Simulation summary

orthorhombic Cd1 Cu2 S4 Si1 (Pmn2₁, orthorhombic)
functional: a calculation of effective masses (r2SCAN on HSE06+D3's structure, without spin-orbit coupling)
abs(Ec↑ − Ec↓): 0.00 eV
energy of the next band above the CBM at the same k-point, relative to the CBM: 0.69 eV
minimum splitting between the top two valence bands near the VBM: 0.10 eV
minimum eigenvalue of the hole effective-mass tensor: 0.58 m₀
effective hole mass mh* along the direction of largest mass: 2.56 m₀
splitting between the spin-up and spin-down valence band maxima: 0.00 eV

monoclinic Ag2 O4 Si1 Zn1 (Pc, monoclinic)
functional: a calculation of effective masses (r2SCAN on HSE06's structure, without spin-orbit coupling)
abs(Ec↑ − Ec↓): 0.00 eV
energy of the next band above the CBM at the same k-point, relative to the CBM: 3.45 eV
minimum splitting between the top two valence bands near the VBM: 0.00 eV
minimum eigenvalue of the hole effective-mass tensor: 2.78 m₀
effective hole mass mh* along the direction of largest mass: 12.28 m₀
splitting between the spin-up and spin-down valence band maxima: 0.00 eV